Simulation summary

Task: estimate the r2SCAN result for ZnAl$_2$Se$_2$S$_2$ (C2, #5).
Answer: ν of the strongest IR band 417 cm⁻¹, intensity of the strongest IR band 610 km/mol, combined IR intensity of all vibrational modes 2562 km/mol and highest polar LO phonon frequency 470 cm⁻¹

Task: estimate the r2SCAN+rVV10 and PBEsol+U result for Bi4MnS7 (C2/m).
Answer: ν of the strongest IR band 86 cm⁻¹, intensity of the strongest IR band 4471 km/mol, combined IR intensity of all vibrational modes 11008 km/mol and highest polar LO phonon frequency 309 cm⁻¹

Task: estimate the r2SCAN result for strontium tetraphosphate (P$\bar{1}$, #2).
Answer: ν of the strongest IR band 1083 cm⁻¹, intensity of the strongest IR band 1702 km/mol, combined IR intensity of all vibrational modes 12617 km/mol and highest polar LO phonon frequency 1280 cm⁻¹

Task: estimate the r2SCAN+U and HSE06 result for Mn3O2(BO3) (Pbam).
Answer: ν of the strongest IR band 1201 cm⁻¹, intensity of the strongest IR band 1471 km/mol, combined IR intensity of all vibrational modes 7096 km/mol and highest polar LO phonon frequency 1312 cm⁻¹

Task: estimate the r2SCAN+rVV10 and r2SCAN result for cotunnite (lead chloride).
Answer: ν of the strongest IR band 71 cm⁻¹, intensity of the strongest IR band 246 km/mol, combined IR intensity of all vibrational modes 715 km/mol and highest polar LO phonon frequency 226 cm⁻¹

Q: What does r2SCAN+rVV10 and r2SCAN give for MgSb$_2$S$_4$ (C2/m, #12)?
A: The ν of the strongest IR band is 207 cm⁻¹, the intensity of the strongest IR band is 1198 km/mol, the combined IR intensity of all vibrational modes is 3614 km/mol and the highest polar LO phonon frequency is 360 cm⁻¹.

Task: estimate the r2SCAN result for AgMg2GaS4 (I-42m).
Answer: ν of the strongest IR band 343 cm⁻¹, intensity of the strongest IR band 1144 km/mol, combined IR intensity of all vibrational modes 2609 km/mol and highest polar LO phonon frequency 410 cm⁻¹

Task: estimate the r2SCAN+U and HSE06 result for NiGeF$_6$ (P$\bar{3}$1c, #163).
Answer: ν of the strongest IR band 587 cm⁻¹, intensity of the strongest IR band 447 km/mol, combined IR intensity of all vibrational modes 2018 km/mol and highest polar LO phonon frequency 691 cm⁻¹

Q: What does r2SCAN+rVV10 and r2SCAN give for rhombohedral cesium germanium bromide?
A: The ν of the strongest IR band is 131 cm⁻¹, the intensity of the strongest IR band is 781 km/mol, the combined IR intensity of all vibrational modes is 1151 km/mol and the highest polar LO phonon frequency is 210 cm⁻¹.

Task: estimate the r2SCAN and HSE06 result for Li$_2$Cu$_2$TeO$_6$ (C2/m, #12).
Answer: ν of the strongest IR band 440 cm⁻¹, intensity of the strongest IR band 1667 km/mol, combined IR intensity of all vibrational modes 6024 km/mol and highest polar LO phonon frequency 731 cm⁻¹

Q: What does r2SCAN give for AgAsO$_4$ (C2/c, #15)?
A: The ν of the strongest IR band is 752 cm⁻¹, the intensity of the strongest IR band is 1148 km/mol, the combined IR intensity of all vibrational modes is 4052 km/mol and the highest polar LO phonon frequency is 867 cm⁻¹.

Task: estimate the r2SCAN result for NbSbO5 (C2/c).
Answer: ν of the strongest IR band 725 cm⁻¹, intensity of the strongest IR band 3171 km/mol, combined IR intensity of all vibrational modes 10134 km/mol and highest polar LO phonon frequency 981 cm⁻¹

Task: estimate the r2SCAN+rVV10 and r2SCAN result for K3Au3Sb2 (R-3m).
Answer: ν of the strongest IR band 152 cm⁻¹, intensity of the strongest IR band 269 km/mol, combined IR intensity of all vibrational modes 655 km/mol and highest polar LO phonon frequency 198 cm⁻¹

Task: estimate the r2SCAN result for cadmium metaphosphate (C2/c, #15).
Answer: ν of the strongest IR band 1024 cm⁻¹, intensity of the strongest IR band 908 km/mol, combined IR intensity of all vibrational modes 6288 km/mol and highest polar LO phonon frequency 1360 cm⁻¹

Q: What does r2SCAN give for MgCd$_4$O$_5$ (I4/m, #87)?
A: The ν of the strongest IR band is 240 cm⁻¹, the intensity of the strongest IR band is 1900 km/mol, the combined IR intensity of all vibrational modes is 6281 km/mol and the highest polar LO phonon frequency is 520 cm⁻¹.

Task: estimate the r2SCAN result for Cu2ZnSiSeS3 (Cm).
Answer: ν of the strongest IR band 464 cm⁻¹, intensity of the strongest IR band 543 km/mol, combined IR intensity of all vibrational modes 2116 km/mol and highest polar LO phonon frequency 515 cm⁻¹

Q: What does r2SCAN+U and HSE06 give for BaTi3(BO3)4 (C2)?
A: The ν of the strongest IR band is 1344 cm⁻¹, the intensity of the strongest IR band is 3467 km/mol, the combined IR intensity of all vibrational modes is 27284 km/mol and the highest polar LO phonon frequency is 1460 cm⁻¹.

Task: estimate the r2SCAN result for AgMg2InS4 (I-42m).
Answer: ν of the strongest IR band 344 cm⁻¹, intensity of the strongest IR band 758 km/mol, combined IR intensity of all vibrational modes 2525 km/mol and highest polar LO phonon frequency 391 cm⁻¹

Task: estimate the r2SCAN result for Na$_2$ZnGe$_2$S$_6$ (Cc, #9).
Answer: ν of the strongest IR band 341 cm⁻¹, intensity of the strongest IR band 336 km/mol, combined IR intensity of all vibrational modes 2884 km/mol and highest polar LO phonon frequency 443 cm⁻¹

Task: estimate the r2SCAN result for BaCaLaSbO$_6$ (P$\bar{1}$, #2).
Answer: ν of the strongest IR band 603 cm⁻¹, intensity of the strongest IR band 1140 km/mol, combined IR intensity of all vibrational modes 8409 km/mol and highest polar LO phonon frequency 715 cm⁻¹

Task: estimate the r2SCAN+U and HSE06 result for Ba$_2$Fe(BO$_3$)$_2$ (P$\bar{1}$, #2).
Answer: ν of the strongest IR band 1186 cm⁻¹, intensity of the strongest IR band 2722 km/mol, combined IR intensity of all vibrational modes 8369 km/mol and highest polar LO phonon frequency 1348 cm⁻¹

Q: What does r2SCAN give for Na3TlO2 (Pnma)?
A: The ν of the strongest IR band is 284 cm⁻¹, the intensity of the strongest IR band is 688 km/mol, the combined IR intensity of all vibrational modes is 2865 km/mol and the highest polar LO phonon frequency is 482 cm⁻¹.

Task: estimate the r2SCAN and HSE06 result for RbEu(SO$_4$)$_2$ (C2/c, #15).
Answer: ν of the strongest IR band 1091 cm⁻¹, intensity of the strongest IR band 2034 km/mol, combined IR intensity of all vibrational modes 7980 km/mol and highest polar LO phonon frequency 1230 cm⁻¹

Q: What does PBEsol+U give for Sr$_2$Co(BO$_3$)$_2$ (C2/m, #12)?
A: The ν of the strongest IR band is 1240 cm⁻¹, the intensity of the strongest IR band is 2765 km/mol, the combined IR intensity of all vibrational modes is 8133 km/mol and the highest polar LO phonon frequency is 1362 cm⁻¹.

Task: estimate the r2SCAN result for lithium rubidium sulfate (P2$_1$/c, #14).
Answer: ν of the strongest IR band 1114 cm⁻¹, intensity of the strongest IR band 774 km/mol, combined IR intensity of all vibrational modes 3318 km/mol and highest polar LO phonon frequency 1217 cm⁻¹

Q: What does r2SCAN+U give for Sr$_4$NiO$_6$ (R$\bar{3}$c, #167)?
A: The ν of the strongest IR band is 457 cm⁻¹, the intensity of the strongest IR band is 1460 km/mol, the combined IR intensity of all vibrational modes is 6241 km/mol and the highest polar LO phonon frequency is 552 cm⁻¹.

Q: What does r2SCAN+rVV10 and r2SCAN give for As$_2$SeS$_2$ (P2$_1$/c, #14)?
A: The ν of the strongest IR band is 291 cm⁻¹, the intensity of the strongest IR band is 516 km/mol, the combined IR intensity of all vibrational modes is 1195 km/mol and the highest polar LO phonon frequency is 374 cm⁻¹.

Task: estimate the r2SCAN result for La2Ti3O9 (P-1).
Answer: ν of the strongest IR band 581 cm⁻¹, intensity of the strongest IR band 2288 km/mol, combined IR intensity of all vibrational modes 17786 km/mol and highest polar LO phonon frequency 871 cm⁻¹

Q: What does r2SCAN give for niobium pentoxide (P2$_1$2$_1$2$_1$, #19)?
A: The ν of the strongest IR band is 543 cm⁻¹, the intensity of the strongest IR band is 2305 km/mol, the combined IR intensity of all vibrational modes is 13206 km/mol and the highest polar LO phonon frequency is 968 cm⁻¹.

Q: What does r2SCAN and HSE06 give for Cu$_5$O$_2$(AsO$_4$)$_2$ (P$\bar{1}$, #2)?
A: The ν of the strongest IR band is 739 cm⁻¹, the intensity of the strongest IR band is 1556 km/mol, the combined IR intensity of all vibrational modes is 9573 km/mol and the highest polar LO phonon frequency is 893 cm⁻¹.

Q: What does r2SCAN give for Al$_2$GeO$_4$(OH)$_2$ (C2/c, #15)?
A: The ν of the strongest IR band is 3703 cm⁻¹, the intensity of the strongest IR band is 1453 km/mol, the combined IR intensity of all vibrational modes is 8452 km/mol and the highest polar LO phonon frequency is 3738 cm⁻¹.

Task: estimate the r2SCAN+rVV10 and r2SCAN result for Cu$_6$TaVTe$_8$ (P$\bar{4}$m2, #115).
Answer: ν of the strongest IR band 224 cm⁻¹, intensity of the strongest IR band 65.1 km/mol, combined IR intensity of all vibrational modes 242 km/mol and highest polar LO phonon frequency 300 cm⁻¹